Simulation summary

| Crystal | System | Method | Remark | Result |
|---|---|---|---|---|
| the Al-terminated θ-CuAl2(110) / 7 atomic planes of Ta-terminated rock-salt TaN(111) / Al-terminated θ-CuAl2(110) junction | listed from the bottom up, matched at 3:7:3 surface cells, strained by up to 2.1%, each crystal's close-packed rows turned from the last one's by 17° then 17° | RPBE | the same calculation in r2SCAN missed its lab check; an idealized interface; a lower structure may exist | work of adhesion (between the TaN and the upper CuAl2) 2.26 J/m² |
| dissociation of adsorbed CH3CHC into adsorbed CH2CHC and H on Ni(111) | - | rev-vdW-DF2 | - | C-H distance in the transition state (breaking bond) 1.55 Å; magnitude of the transition state's imaginary frequency (rigid slab) 993 cm-1; net Bader charge on the adsorbate in the transition state -0.51 e; zero-point correction to the forward barrier -0.17 eV |
| Zr-doped CaTiO3 perovskite (4 Zr replacing Ti per 8 f.u.) | a single unstressed quasi-random cell | DFT-LDA | not checked against measurements | energy relative to 0.5 perovskite CaTiO3 + 0.5 perovskite CaZrO3 93.6 meV per formula unit |
| clean RuAl(110) slab | Xe atom (bonded to Ru of the surface) of reacted XeF2 (split into Xe (on Ru), F (on Al) and F (on Al and Ru)), 1.00 nm⁻² coverage | r²SCAN+rVV10 | other products may be lower | bond length Xe-Ru (to the surface) 2.93 Å; height above the adsorbate-free surface's top heavy atom 3.0 Å |